Crystal	Functional	Remark	Result
InAs/Hg$_{0.3125}$Cd$_{0.6875}$S$_{0.375}$Se$_{0.625}$ interface, strained to InAs (110)	HSE06+SOC	this method failed a lab check: barrier for electrons	electron barrier from the first layer into the second -0.049 eV
rhombohedral BaTiO$_3$(11$\bar{2}$0)/AlP(110) heterostructure	r²SCAN+rVV10 with HSE06 band edges	-	valence offset (film less substrate) -3.17 eV; conduction offset (film less substrate) -1.77 eV
Cu(111)–MgTiO$_3$(0001) (ilmenite type) interface	r²SCAN+rVV10	-	spacing 2.28 Å
film of crystalline MoZrC$_2$ on a-HfSiO$_4$	r²SCAN with HSE06 band edges	a learned potential made the glass; doubtful	hole barrier 4.383 eV